Compound & Space group & Case & Functional & Remark & Result \\
\hline
Hg$_{2}$NbF$_{6}$(10$\bar{1}$0) surface & P$\bar{3}$1m, No. 162 & 13.0-Å-thick slab & r2SCAN & - & surface formation energy 0.2 J m-2 \\
Ta$_{2}$NbRu(110) surface & Fm$\bar{3}$m, No. 225 & 11.3-Å-thick slab & HSE06 & - & average DOS within approximately ±0.2 eV of the Fermi level 0.621 states/eV per atom \\
PdTl$_{2}$F$_{6}$ & Fm$\bar{3}$m, No. 225 & Ge$_{\mathrm{Tl}}$, on 1 of 8 sublattice sites & r2SCAN0 & - & computed max. energy gap near E$_{F}$ 1.493 eV; computed highest occupied to lowest unoccupied eigenvalue gap 0.691 eV; total magnetic moment per cell 1 Bohr magnetons; maximum site-projected spin moment 0.586 Bohr magnetons \\
CuHfNS & R-3m & As substituting for S, 1 in 8 & optB86b-vdW & doubtful: it includes the strain energy of another functional's geometry & ΔE$_{sub}$ 1.9 eV \\
Ti3Au5 & P4/mmm & - & AM05 & - & average DOS within approximately ±0.2 eV of the Fermi level 0.920 states/eV per atom; maximum site-projected spin moment 0.279 Bohr magnetons \\
MoNiB$_{2}$ & P2$_{1}$/m, No. 11 & Va$_{\mathrm{Ni}}^{0}$, cell size N$_{atoms}$ = 32 & r2SCAN & - & average DOS within approximately ±0.4 eV of the Fermi level 0.296 states/eV per atom \\
AlGa$_{3}$NPAs$_{2}$ & Cm, No. 8 & - & r2SCAN0 & - & formation energy referenced to the I$\bar{4}$2m phases of Ga$_{4}$NPAs$_{2}$ and Al$_{4}$NPAs$_{2}$ -1.338 meV per atom \\
Na$_{2}$AuCoO$_{4}$(010) surface & Amm2, No. 38 & 5.4-Å-thick slab & PBEsol+U & not the ground state & magnetic moment per atom 0.2 Bohr magnetons per atom \\
MgLaAgIn & F$\bar{4}$3m, No. 216 & - & HSE06 & doubtful: it includes the strain energy of another functional's geometry & enthalpy of formation -0.4 eV per atom \\
B4 ZnO & - & Pt$_{\mathrm{Zn}}$, on 1 of 18 sublattice sites & PBEsol & - & total magnetic moment per cell 2 Bohr magnetons; maximum site-projected spin moment 0.955 Bohr magnetons \\
NaVF$_{4}$ & P2$_{1}$/c, No. 14 & - & HSE06 & - & lattice parameter a 7.982 Å; cell parameter along the b axis 5.338 Å; unit cell dimension c 7.582 Å; density 3.152 g/cc; mean nearest-neighbour distance 1.966 Å; interaxial angle β in the conventional cell 102.1 degrees \\
AgBSe2 & - & (110) film, about 8 Å thick (on the ordered crystal's own axes), with Te for the outermost Se & LDA & - & computed VBM–CBM gap 1.3 eV \\
Mg$_{2}$VBr$_{6}$ & C2/m, No. 12 & - & r2SCAN & doubtful: differences from other cells or methods may come from unequal k-meshes, smearings or other settings & m$_{e}$* 1.77 m0 \\
pseudo-hollandite TlCr$_{5}$Se$_{8}$ & - & Se$_{\mathrm{Cr}}^{0}$ (site 1 of 3), cell size N$_{atoms}$ = 28 & r2SCAN & - & average outward displacement of the defect's nearest neighbors 0.089 Å; maximum host-atom displacement 0.470 Å \\
WRuCu$_{2}$ & P4/mmm, No. 123 & - & PBEsol & - & bulk modulus K 248 GPa \\
Ta4ZnGaC2 & P-6m2 & - & HSE06 & - & average DOS within approximately ±0.4 eV of the Fermi level 0.302 states/eV per atom \\
Cs2SrZn2S4 & C2/m & (010) surface, 4.1 Å film & HISS & - & computed VBM–CBM gap 3.0 eV \\
MoIr$_{2}$Co & Amm2, No. 38 & Va$_{\mathrm{Ir}}^{0}$ (site 2 of 3), 32-site supercell, all Δμ = 0 relative to the elemental phases & HSE06 & doubtful: it includes the strain energy of another functional's geometry & defect formation energy 3.2 eV \\
BaFe2H6 & P6/mmm & (10-11) surface, 6.2 Å film & r2SCAN+rVV10 & - & IP 3.4 eV \\
SrTa$_{2}$O$_{6}$ & - & (010) thin film, ~8 Å thick, indexed on the ordered crystal's axes, outermost Ta replaced by V & r2SCAN & - & CBM depth below vacuum 3.8 eV \\
LuCo3 & C2/m & Ir substituting for Co (site 2 of 3), 1 in 27 & r2SCAN & doubtful: this method may have relaxed the cell to another structure than the given one & ΔE$_{sub}$ -0.6 eV \\
Fe$_{5}$Co$_{3}$ & Im$\bar{3}$m, No. 229 & - & PET-OMat-S (machine-learned potential) & - & enthalpy of formation -0.1 eV per atom \\
In$_{2}$GaTeSe$_{2}$ & Cm, No. 8 & - & PET-OMat-S+D3(BJ) (machine-learned potential) & - & V/N 30 Å^3/atom \\
Rb2ScInCl6 & R-3 & neutral Rb vacancy, 30-atom cell & DD-RSH-CAM & - & computed max. energy gap near E$_{F}$ 2.586 eV; computed highest occupied to lowest unoccupied eigenvalue gap 2.345 eV; total magnetic moment per cell 1 Bohr magnetons; maximum site-projected spin moment 0.500 Bohr magnetons \\